Crystal & Space group & Case & Method & Result \\
\hline
TaPt$_{2}$Te$_{6}$ & C2/m & pressure: 1.5 GPa & r²SCAN+D3(BJ) & a 20.43 Å; length of lattice vector b 3.929 Å; c lattice constant 5.785 Å; calculated density 9.560 g/cm^3; average nearest-neighbor distance 2.706 Å; minimum distance from Ta to its nearest neighbors 2.757 Å \\
HfZrO4 & Pmmn & - & GGA-PBE & a 3.605 Å; length of lattice vector b 3.606 Å; c lattice constant 10.51 Å; calculated density 8.113 g/cm^3; average nearest-neighbor distance 2.072 Å \\